Calculated properties

compound, symmetry, case, theory, remark, result
exchange reaction WOCl4(g) + Ga(CH3)3(g) → WO(CH3)Cl3(g) + Ga(CH3)2Cl(g), -, -, PBE0-D3(BJ) on a saddle from the learned potential OrbMol-v2, not checked against measurements; DFT didn't confirm this saddle, "TS electronic energy relative to the isolated reactants (singlet surface, step 1 of 2) -18.6 kJ/mol"
anatase TiO2, I41/amd, "Co on Ti's site, charge -2, spin 3/2, about C2 symmetry, nucleus: Co with 6 O at 2.02 to 2.13 Å, part of the defect and with the most spin", DD-PBE0 on HSE06 geometries, not checked against measurements, CQ(⁵⁹Co) 103 MHz
AuAl2, Fm-3m, "Rh migration by the vacancy mechanism, on Al's site, paired with a vacancy of Al", r²SCAN, not checked against measurements, binding energy of the solute–vacancy pair (positive values mean binding) 1.32 eV
polar orthorhombic (Pca21) ZrO2 with Ho on 6.25% of the cation sites and compensating vacancies on 1.56% of the O sites, -, "stress-free, one Zr30Ho2O63 SQS, homogeneous ferroelectric reversal along the tetragonal-mediated path", r²SCAN+rVV10, 4f levels left out, VTS per cation 34.23 Å3; theoretical band gap (at the transition state) 4.06 eV